crystal & symmetry & system & method & result \\
\hline
ordered AlAs$_{0.8}$Sb$_{0.2}$ & I-4m2, No. 119 & biaxial ε$_∥$ = +1%, (001) plane & r²SCAN+rVV10 & calculated lowest direct bandgap 1.486 eV \\
La-Bi compound La$_2$Bi & I4/mmm, No. 139 & biaxial ε$_∥$ = +0.75%, (001) plane & PBEsol & DOS near E$_F$ (about ±0.2 eV) 1.366 states/eV per atom; strain-induced change in total energy 0.838 meV/atom; mean biaxial stress (tension positive) 0.696 GPa \\
CuPSe$_2$ & R3m, No. 160 & - & PBE & volume per atom 22.5 A^3/atom \\
magnesium copper oxide (MgCu$_3$O$_4$) & P-43m, No. 215 & - & vdW-DF-cx & DOS near E$_F$ (about ±0.2 eV) 0.934 states/eV per atom; near-E$_F$ spin polarization -18.93 %; largest local spin magnetic moment μ$_{spin}$ 0.425 Bohr magnetons \\